Computed values

compound & symmetry & case & theory & remark & result \\
\hline
BiSr$_4$Li$_4$Sb$_3$ & I4mm & - & HSE06 & - & density 4.694 g/cm³; mean distance to the nearest neighbour 3.044 Å; lattice constant a 6.737 Å; lattice constant c 14.85 Å; mean distance from Bi to its 4 nearest neighbours 2.924 Å; mean distance from Sb to its 4 nearest neighbours 2.884 Å \\
Fe$_2$BaSi$_2$(101) surface & I4/mmm & 3.8 Å thin film & LDA & - & density of states within about 0.2 eV of the Fermi level 1.283 states/eV per atom; largest spin moment on one atom 1.936 μB \\
TiAuAl & - & (11-20) film, about 11 Å thick, with In for the outermost Al & HISS & - & density of states within about 0.2 eV of the Fermi level 0.389 states/eV per atom \\
Pb3Sn2S3TeSe & Cm & - & PET-MAD-S 1.6 (machine-learned potential) & - & formation energy -0.5 eV per atom \\
TiTa2Si4Ge2 & P1 & - & r²SCAN+rVV10 & doubtful: it includes the strain energy of another functional's geometry & energy of mixing from TiTa2Ge6 and TiTa2Si6 in the C222 structure 17.98 meV/atom \\
CsCl-type MnV & - & - & rMS-RPBEl & - & density of states within about 0.4 eV of the Fermi level 0.384 states/eV per atom \\
Co$_2$CdF$_6$ & P$\bar{3}$1m & Al-on-Co substitution, 1 of 6 replaced & TASK & - & net spin moment of the cell 14 μB; largest spin moment on one atom 2.680 μB \\
Cd$_3$LiCsO$_4$ & Cm & - & TM & - & hole mass (harmonic mean over directions) 0.861 m_e \\